Compound	Space group	Case	Functional	Remark	Result	expt.
alpha-LaB₃O₆	-	N_O, 8f position, fractional coordinates 0.11, 0.11, 0.72, synthesis conditions most favouring the defect	r2SCAN with HSE06 band edges	-	formation energy with the Fermi level at midgap 1.41 eV	-
wurtzite AlN	P63mc	Si on Al's site next to a vacancy of N	PBE0	-	binding energy E_b (isolated defects minus complex) for Si_Al⁺ + V_N⁺ ⇌ (Si_Al–V_N)²⁺ -0.93 eV; binding energy E_b (isolated defects minus complex) for Si_Al⁺ + V_N⁰ ⇌ (Si_Al–V_N)⁺ 0.17 eV; binding energy E_b (isolated defects minus complex) for Si_Al⁺ + V_N⁻ ⇌ (Si_Al–V_N)⁰ 1.24 eV; binding energy E_b (isolated defects minus complex) for Si_Al⁺ + V_N²⁻ ⇌ (Si_Al–V_N)⁻ 1.86 eV; binding energy E_b (isolated defects minus complex) for Si_Al⁻ + V_N²⁻ ⇌ (Si_Al–V_N)³⁻ 2.60 eV	-
double perovskite Ba₂MgMoO₆(111) surface	-	outermost layer half a layer of Mg, subsurface BaO₃, from the bulk band edges	r²SCAN	-	CBM depth below vacuum 1.7 eV	-
GaSb-I	-	Si_Sb–Ga_Sb	HSE06	Ga_Sb(-1) may not be converged	binding energy E_b (isolated defects minus complex) for Ga_Sb⁻ + Si_Sb⁻ ⇌ (Ga_Sb–Si_Sb)²⁻ -0.26 eV	-
BaMg₅Bi₄	P-3m1	V_Bi, Wyckoff 2d, x = 1/3, y = 2/3, z = 0.4	r2SCAN+rVV10 with HSE06 band edges	-	(+/0) level relative to the valence band maximum 0.52 eV; donor ionization energy (+/0) 0.07 eV	-
β-Ga₂O₃	-	C_O–C_O	PBE0	C_O–C_O(+4) may not be converged; the host may rearrange around C_O–C_O(+4)	(4+/2+) level relative to the valence band maximum 2.04 eV	-
AgGaS1.25Se0.75	I-42d	random alloy	r²SCAN	-	E_mix 5.3 meV atom⁻¹; alloy interaction parameter 0.045 eV per shared site; D_calc 5.06 g/cm^3; volume in excess of the Vegard's law prediction -0.2 %	-
InSe3	P1	self-trapped electron	r2SCAN+rVV10	no self-trapped carrier was found	E_ST 0.00 eV	-
α-Al₂O₃	R-3c	Y_Al, at the allowed chemical potentials that minimize its formation energy	r2SCAN with HSE06 band edges	-	formation energy with the Fermi level at midgap 2.97 eV	-
diamond cubic Si	Fd-3m	P on Si's site next to interstitial Si	HSE06	P_Si–Si_i(0) has rearranged away from the named sites; P_Si–Si_i(-1) has rearranged away from the named sites	acceptor ionization energy (0/−) 0.72 eV; (0/−) level's depth below the conduction band minimum 0.43 eV	-
Rb2HgSnTe4	I-42m	(101) surface, ending in half a plane of RbSn over Te, from the bulk band edges	HSE06	-	CBM depth below vacuum 3.6 eV	-
Ba2Nb2O7	Cmc21	Ba migration by the vacancy mechanism, charge: 2, path: the easiest	HSE06 on a learned potential's paths	-	E_mig 1.25 eV	-
ordered zinc blende In₀.₅Ga₀.₅As	P-4m2	interstitial Ar diffusion, q = 0	HSE06	In r2SCAN, at the highest saddle, a mostly filled level lies 0.19 eV above the host's conduction edge, so with that method's gap the defect may not hold this charge there	2D migration barrier in the (0 0 1) plane 0.87 eV	-
Co₃Ga₂Al(100) surface	P4/mmm	outermost layer half a layer of Ga₂Al, subsurface 3 Co	r²SCAN	-	μ_loc (topmost Co atoms) 1.05 Bohr magnetons	-
AgHg₂AlS₄	I-42m	V_Al, at the allowed chemical potentials that minimize its formation energy	r2SCAN with HSE06 band edges	further charges may be stable	formation energy (charge -3, Fermi level at VBM) 5.55 eV	-
Al₅C₃N	P6₃mc	V_Al, 2b position, fractional coordinates 1/3, 2/3, 0.89	r2SCAN with HSE06 band edges	further charges may be stable	zero-phonon line for hole capture in charge state -3 1.29 eV; relaxation energy for hole capture in charge state -3 0.39 eV; mean energy of the phonons coupled to hole capture by a centre of charge -3 78 meV; lower limit of the Huang-Rhys parameter for hole capture at q = -3 5.0; classical barrier ΔE_b for non-radiative hole capture in the -3 charge state 0.53 eV; PL peak position for radiative hole capture by the -3 charge state 0.90 eV	-
Rb3Mn2Cl7	I4/mmm	(112) surface, ending in half a plane of Cl over Cl, Rb, half a plane of Cl and Mn	r2SCAN+U+rVV10	-	calculated surface bandgap E_g 4.27 eV	-
rock-salt CaO	Fm-3m	(210) surface, ending in CaO over CaO, from the bulk band edges	HSE06	-	CBM depth below vacuum -0.3 eV	CaO (Fm-3m): electron affinity 0.8 eV (approximate)
BaV₄O₉	P2/c	Vac_Ba⁰, Ba-rich chemical potentials	r2SCAN+U	-	ΔM_net 0.0 Bohr magnetons	-
m-ZrO₂	-	Ti_Zr–Si_Zr	PBE0	the host may rearrange around Si_Zr–Ti_Zr(+2)	binding energy E_b (isolated defects minus complex) for Si_Zr⁺ + Ti_Zr⁺ ⇌ (Si_Zr–Ti_Zr)²⁺ 0.31 eV	-
InAl2As3	Cc	As on In's site, in the growth that favours it most	r2SCAN+rVV10 with HSE06 band edges	-	formation energy (charge +2, Fermi level at VBM) 0.29 eV; formation energy (charge +1, Fermi level at VBM) 0.71 eV; formation energy (charge 0, Fermi level at VBM) 1.57 eV; formation energy (charge -1, Fermi level at VBM) 3.51 eV; formation energy (charge -2, Fermi level at VBM) 5.54 eV	-
ceria (CeO2)	Fm-3m	interstitial Co	r2SCAN with HSE06 band edges	further charges may be stable	photoluminescence linewidth at 300 K for recombination of a conduction-band electron with the defect in charge state +3 0.58 eV	-
Hf₃O₃N₂	Cm	Nᵢ, at the allowed chemical potentials that minimize its formation energy	r2SCAN with HSE06 band edges	further charges may be stable	formation energy (charge +5, Fermi level at VBM) -2.97 eV; formation energy (charge +4, Fermi level at VBM) -2.00 eV; formation energy (charge +3, Fermi level at VBM) -1.25 eV; formation energy (charge +2, Fermi level at VBM) 0.12 eV; formation energy (charge +1, Fermi level at VBM) 1.06 eV; formation energy (charge 0, Fermi level at VBM) 2.55 eV	-
Cu₂Zn₀.₆₂₅Mg₀.₃₇₅SiS₄	Pmn2₁	configurationally random alloy	r²SCAN	-	average Zn–S nearest-neighbor distance 2.36 Å; average Mg–S nearest-neighbor distance 2.45 Å	-